With DFT (r2SCAN), we obtain for SrRuGa2 [R-3m] an interband ε2 at 3 eV of 4.5 and an interband ε2 at 5 eV of 4.5.
Calculations on YSc2 [Cm] with DFT (r2SCAN) yield a bare plasma frequency ωpl of 2.59 eV, a Fermi-surface rms average of vF of 2.87 ×10⁵ m/s, a resistivity–mean free path product (ρλ) of 22.1 ×10⁻¹⁶ Ω m², a plasma frequency along the direction where it is lowest of 2.31 eV, a largest principal plasma frequency of 2.89 eV and a product of resistivity and electron mean free path along the most favourable axis of 18.2 ×10⁻¹⁶ Ω m².